Within r2SCAN meta-GGA, Na<sub>3</sub>Ce<sub>2</sub>ScS<sub>6</sub> (space group C2/m) is found to have an electron band mass of 1.10 m0. Within r2SCAN meta-GGA, BaMg<sub>5</sub>Si<sub>2</sub> (space group Immm) is found to have an imaginary part of the interband dielectric function at 3 eV of 19 and an imaginary part of the interband dielectric function at 5 eV of 3.6. Within r2SCAN meta-GGA, CaBO<sub>2</sub>(OH) (space group P2<sub>1</sub>) is found to have a NN H–O separation of 0.98 Å, a NN B–O separation of 1.35 Å and a NN Ca–O separation of 2.32 Å. Within r2SCAN meta-GGA, La<sub>2</sub>VRh<sub>3</sub>As<sub>4</sub> (space group P-4m2) is found to have a principal EFG component V<sub>zz</sub> at the La site of -0.99 ×10²¹ V/m², an electric field gradient asymmetry η at the lanthanum nucleus of 0.93, a magnitude of the La quadrupole coupling constant of 4.94 MHz, a highest ν<sub>NQR</sub>(La) of 0.960 MHz, a principal EFG component V<sub>zz</sub> at the V site of 0.49 ×10²¹ V/m² and an electric field gradient asymmetry η at the vanadium nucleus of 0.00.